compound; symmetry; system; experiment; method; remark; result
Pt2Cu3; No. 84; -; -; WC; doubtful: it includes the strain energy of another functional's geometry; formation enthalpy -0.10 eV/atom
Sc2HfN3; No. 164; neutral Hf vacancy (V(Hf)), 24-atom cell, from the pure elements; -; r²SCAN; -; E_f 5.07 eV
CsBiSTe(11-20) surface; No. 160; 10.9 Å film; -; GGA-PBEsol; -; electron affinity 2.83 eV
Zr5V2C2N5; No. 1; -; -; PBEsol+DMFT; -; "highest long-lived on-site d-electron moment in the paramagnetic (PM) phase 0.774 μ_B; max. d-shell μ_inst 1.925 μ_B"
Ca5Au4In(101) surface; No. 123; 10.5 Å film; -; HSE; -; calculated energy band gap 0.00 eV
LiNbO3-type magnesium metatitanate; No. 161; -; MgTiO3 (R-3): band gap 3.7 eV (298 K); evGW0@r2SCAN; -; "calculated width of the largest electronic gap close to E_F 6.186 eV; calculated energy gap between occupied and unoccupied states 6.186 eV"
Hf3PtAl3Ge2(10-10) surface; No. 189; 11.7 Å film; -; HSE; -; density of states within about 0.2 eV of the Fermi energy 0.399 states/eV per atom
Ag8Sn3(100) surface; No. 12; 13.6 Å film; -; r²SCAN; -; density of states within about 0.2 eV of the Fermi energy 0.292 states/eV per atom
ordered Mg0.25Zn0.75O; No. 65; substitutional Sn on the Zn site (Sn(Zn)) (site 2 of 2), 1 in 12; -; PET-OMat-S (machine-learned potential); -; substitutional energy 2.24 eV
Ga4Al6P5Sb5; No. 1; neutral P vacancy (V(P)) (site 1 of 5), 40-atom cell, from the pure elements; -; TM; doubtful: it includes the strain energy of another functional's geometry; E_f 3.48 eV
CsClF2; No. 58; -; -; LDA; -; directional harmonic mean hole mass ⟨1/m_h*⟩⁻¹ 4.231 mₑ
RhAg2F8(100) surface; No. 12; 9.6 Å film; -; AM05; -; "density of states within about 0.2 eV of the Fermi energy 0.754 states/eV per atom; electron spin polarization in an energy window around E_F -58.81 %; largest on-site spin moment 0.927 μ_B"
Pd3CuGa2; No. 123; -; -; r²SCAN; -; "unit-cell parameter a 3.136 Å; c 8.551 Å; theoretical density 10.31 g/cc; nearest-neighbor distance averaged over all atoms 2.611 Å; shortest nearest-neighbor distance 2.585 Å"
Ag3Ga2Al6; No. 166; neutral interstitial Ga (Ga(i)), 44-atom cell, from the pure elements; -; MACE-MPA-0 (machine-learned potential); -; E_f 1.62 eV
Ni3Bi2Se2; No. 199; neutral Ni on the Se site (Ni(Se)), 28-atom cell, from the pure elements; -; rMS-RPBEl; doubtful: it includes the strain energy of another functional's geometry; E_f 2.44 eV
ScRhPtZn; F-43m; (110) surface, 8.8 Å film; -; r²SCAN; -; "nearest-neighbor distance averaged over all atoms 2.650 Å; film thickness (nucleus to nucleus) 6.926 Å; shortest nearest-neighbor distance 2.588 Å"
MgP2H10O10; P-1; Ge substituting for P, 1 in 4; -; r2SCAN+D3(BJ); -; substitutional energy 3.97 eV
NbCoP(100) surface; No. 62; 9.1 Å film; -; r²SCAN; -; density of states within about 0.2 eV of the Fermi energy 0.839 states/eV per atom
Mg3PtAu2; P4/mmm; (110) surface, 9.0 Å film; -; HSE; doubtful; density of states within about 0.2 eV of the Fermi energy 0.353 states/eV per atom
LaScTiIr2; I-4m2; Zr substituting for Sc, 1 in 5; -; r2SCAN+SOC; -; substitutional energy 0.12 eV
V5Al4(110) surface; No. 139; 18.4 Å film; -; LDA; doubtful: it includes the strain energy of another functional's geometry; surface formation energy 2.02 J m⁻²
CrAl; No. 129; neutral Cr vacancy (V(Cr)), 32-atom cell; -; LAK; doubtful: the cells may be in different spin or electronic states, so their differences needn't come from the stated change; density of states within about 0.4 eV of the Fermi energy 0.361 states/eV per atom
La4Bi3Te; No. 139; substitutional Fe on the Bi site (Fe(Bi)) (site 1 of 2), 1 in 12; -; HSE; doubtful: a missing or small moment may come from starting with too little spin, or none; density of states within about 0.4 eV of the Fermi energy 0.276 states/eV per atom
SrInClBr2; No. 11; -; -; GGA-PBEsol; -; volume per atom 32.4 Å³ per atom
Sr3Ag8In3; No. 12; substitutional Zn on the In site (Zn(In)) (next to 6 Ag and 2 In), 1 in 6; -; HSE; -; density of states within about 0.4 eV of the Fermi energy 0.382 states/eV per atom
FrLiPo; No. 129; neutral Cu interstitial (Cu(i)), 24-atom cell, from the pure elements; -; HSE; doubtful: it includes the strain energy of another functional's geometry; E_f 2.97 eV
InSn5GaBi; P4/mmm; -; -; LDA; doubtful: it includes the strain energy of another functional's geometry; ΔE_mix vs. P4/mmm In6GaBi and P4/mmm Sn6GaBi 6.165 meV per atom
Sn2Si3C2Ge3; No. 5; substitutional Ga on the Sn site (Ga(Sn)), 1 in 6; -; HSE; doubtful: the k-mesh, or the interpolation on it, may be too coarse; calculated width of the largest electronic gap close to E_F 0.461 eV
ordered InP0.4Sb0.6; No. 8; substitutional Sn on the In site (Sn(In)) (site 3 of 5), 1 in 15; -; optPBE-vdW; doubtful; "total spin magnetic moment of the cell 0.106 μ_B; largest on-site spin moment 0.014 μ_B"
Sr2Sn2SeS3; No. 8; -; -; r2SCAN-L; doubtful: it includes the strain energy of another functional's geometry; ΔE_mix vs. Cm SrSnS2 and Cm SrSnSe2 -4.666 meV per atom
wolframite-type nickel molybdate(001) surface; No. 13; 4.9 Å film; -; HSE; not the ground state; largest on-site spin moment 1.682 μ_B
Pd2Ge; No. 139; neutral Ge vacancy (V(Ge)), 24-atom cell; -; mBEEF; -; density of states within about 0.4 eV of the Fermi energy 0.315 states/eV per atom